| Crystal | Symmetry | Case | Theory | avg. surface energy γ_s [J/m2] | Average tensile surface stress (τ_11 + τ_22)/2 [N/m] |
|---|---|---|---|---|---|
| Ba3SrMo4O16 | P1 | (001) surface, ending in Ba over O and O and, on the other side, ending in Sr over O | DFT (r2SCAN) | 0.57 | 0.0 |
| Sc4Co7Ge6 (110) surface | Im-3m | outermost layer half a layer of Co, subsurface 2 Ge and, on the other side, outermost layer half a layer of Co, subsurface Sc2CoGe2 | DFT (r2SCAN) | 1.94 | 0.4 |